1. alpha-BaB₂O₄, holes: HSE06+SOC Seebeck coefficient at 900 K (doping 1e+18 per cm³) 772 μV/K, Seebeck coefficient at 900 K (doping 1e+19 per cm³) 574 μV/K, Seebeck coefficient at 900 K (doping 1e+20 per cm³) 375 μV/K, Seebeck coefficient at 900 K (doping 1e+21 per cm³) 173 μV/K